Simulation summary

When H_i in beta-Ga2O3 (C2/m) (q = +1, defect density 1×10²⁰ cm⁻³, without phonon-carrier scattering) is calculated with PBEsol (partly with r2SCAN force constants) + T-matrix and Boltzmann transport (remark: the same calculation in r2SCAN missed its lab check on dopants that give free carriers; the defect's scattering is probably a little low; rough, as an atom is too loosely held to be harmonic), the average rate of phonon scattering by defects at 1.5 THz is 1.5 ns⁻¹, the average rate of phonon scattering by defects at 2 THz is 48 ns⁻¹, the average rate of phonon scattering by defects at 3 THz is 19 ns⁻¹, the average rate of phonon scattering by defects at 4 THz is 35 ns⁻¹ and the average rate of phonon scattering by defects at 6 THz is 54 ns⁻¹.

We ran RPBE on an N dangling bond (backed by three Ga) near the interface of SiO2 on the polar faces of Al0.25Ga0.75N (0.9 Å into the Al0.25Ga0.75N from interface 2, the N face, (000-1), of Al0.25Ga0.75N against SiO2, total charge 0, reaction: N• + H2 → N-H + H) (remark: one path at one site in one model; not checked against measurements) and found that its EIS relative to neutral DB + H2(g) is 0.18 eV, its EFS relative to neutral DB + H2(g) is 0.02 eV and its reaction energy at infinite separation of reactants and products is -0.10 eV.

When V_O in sinoite (Si2N2O) (N↑ − N↓ equivalent to 1 μB at q = +1 and 0 μB at q = 0) is calculated with DD-r2SCAN (remark: one charge is never the lowest (negative U); such values missed their lab check), the photoluminescence linewidth at 0 K for recombination of a conduction-band electron with the defect in charge state +1 is 0.71 eV.

We ran r2SCAN+rVV10 on the reaction O-MoCl4* + iPrOH → O-MoCl3(OiPr)* + HCl (co-reactant's ligand exchange; following O-H* + MoCl5 → O-MoCl4* + HCl; the grafted Mo is bonded to one O of the surface) on α-cristobalite SiO2(101) with 4.9 single silanols per nm² (1.63 nm² cell) and found that its zero-point vibrational energy (ZPVE) correction to the barrier height, measured from the adsorbed state is -0.15 eV, its ZPE correction to the transition state energy, referenced to the separated reactants is -0.12 eV, its ΔZPE_ads before reaction is 0.03 eV and its zero-point vibrational energy (ZPVE) correction to the reaction energy between separated reactants and separated products is -0.14 eV.

When an O atom (bonded to 3 In and 1 Ga at 1.91 to 2.35 Å) in In-Ga-Zn oxide (amorphous, 3:2:1 metal atomic ratio) (pristine, quenched model 2) is calculated with HSE06 on r2SCAN geometries (remark: such values missed their lab check; a learned potential made the glass), the ¹⁷O quadrupole coupling constant (C_Q) is 1.78 MHz.

We ran r2SCAN ΔSCF on r2SCAN+rVV10 geometries on an O atom (bonded to O, and to 2 Ir of the surface) of intact adsorbed O2 on Ir(111)-(2×2) with 0.25 ML of O in fcc sites (coverage 0.98 × 10¹⁴ cm⁻²) and found that its O 1s XPS peak position on a Fermi-referenced binding-energy scale calibrated with one measured line is 531.25 eV.

When a C atom (in C9H24NO3Si, which has no bond to the surface; bonded to 2 H, O and C; 3.9 Å above the adsorbate-free surface's top heavy atom) of reacted (3-aminopropyl)triethoxysilane (turned into C9H24NO3Si (with H from the slab, with no bond to the surface)) on Ru(0001) with one fcc-bound H atom per top-layer Ru atom (coverage 0.63 × 10¹⁴ cm⁻²) is calculated with RPBE ΔSCF on r2SCAN+rVV10 geometries (remark: its lab check passed, but had no case like this; other products may be lower; the hole is probably overscreened in this small cell), the C 1s XPS peak position on a Fermi-referenced binding-energy scale calibrated with one measured line is 286.69 eV.

We ran r2SCAN+rVV10 on perovskite SrTiO3 with 1 Ga and 1 Nb both substituting for Ti per 4 formula units (most stable arrangement identified, P4 cell fully relaxed at 0 GPa) (remark: not checked against measurements) and found that its Nb effective coordination number is 6, its maximum Nb displacement from the ideal position is 0.01 Å, its average bond length at the Ga sites is 1.975 Å, its shortest Ga–ligand distance is 1.966 Å, its Ga effective coordination number is 6 and its maximum Ga displacement from the ideal position is 0.00 Å.

We ran harmonic transition-state theory on rev-vdW-DF2 on the reaction Ta((CH3)3CN)(N(CH3)2)(NH3)* → Ta((CH3)3CN)(NH3)* + N(CH3)2* on N-terminated ε-TaN(10-11) (remark: this method missed its lab check on barriers) and found that its log10 of the forward rate constant in s⁻¹ at 200 °C is 4.2, its log10 of the forward rate constant in s⁻¹ at 300 °C is 5.9, its log10 of the forward rate constant in s⁻¹ at 400 °C is 7.1 and its 300 °C reverse rate constant per site at unit coverages, log10(k/s⁻¹) is 6.4.

When the gas-phase dissociative ionization e⁻ + Mo(vinyl)F5 → Mo(vinyl)F4⁺ + F + 2 e⁻ is calculated with PBE0-D3(BJ)//ωB97X-D3(BJ) (remark: not checked against measurements), the 0 K thermochemical threshold energy is 12.11 eV.

We ran r2SCAN+rVV10 with HSE06 band edges on Nb_Sn in α-SnO (remark: this method missed its lab check) and found that its lowest value of q among the stable charge states is 0.00 e.

When an O atom (of a hydroxyl; neighbours Zn at 1.97 Å (which has 4 O), In at 2.15 Å (5 O); H at 0.970 Å; 0.97 Å from the defect) at interstitial H (charge +1; as a hydroxyl; nearest metals Zn at 2.5 Å, In at 2.5 Å, Zn at 2.8 Å, In at 2.8 Å and Zn at 2.8 Å) in In-Ga-Zn oxide (amorphous, 1:3:6 metal atomic ratio) is calculated with HSE06 on r2SCAN geometries (remark: such values missed their lab check; a learned potential made the glass; the sign means little, as η is near 1), the ¹⁷O quadrupole coupling constant (C_Q) is -7.21 MHz and the electric-field-gradient (EFG) asymmetry η is 0.93.

When the reactant complex of the gas-phase reaction HfCp2Cl2 + SiH(OSiH3)3 → Hf(Si(OSiH3)3)Cp2Cl + HCl (singlet; second reactant: a molecular model of a hydride; surface modeled: silica) is calculated with ωB97X-D3(BJ), the distance between the H and Cl atoms that become bonded in the reaction is 3.21 Å and the H–Cl Mayer BO (bond made in the reaction) is 0.00.

We ran ωB97M-V//ωB97X-D3(BJ) on the gas-phase ion-pair formation e⁻ + Sc(SiMe3)Cl2 → ScCl2⁻ + SiMe3⁺ + e⁻ (remark: not checked against measurements) and found that its 0 K thermochemical threshold energy is 6.75 eV.

We ran rev-vdW-DF2 on cyclo[C(CC)CCH(O)CCHCH](ads) on Mo(111) and found that its minimum adsorbate–surface C–Mo distance is 2.18 Å, its minimum adsorbate–surface O–Mo distance is 2.16 Å, its longest C-C bond length in the adsorbate is 1.54 Å and its adsorbate C–O bond length is 1.46 Å.

We ran DFT-HSE06 on a regular C-C bond near the interface of SiO2 on the polar faces of 4H-SiC (model 4) (1.1 Å into the 4H-SiC from interface 1, the Si face, (0001), of 4H-SiC against SiO2) (remark: one site in one model; a metastable level; the defect moves or rebonds away from this site; this method missed its lab check) and found that its thermodynamic charge-state transition energy (+2/+1) measured from the valence band top of 4H-SiC is 1.08 eV.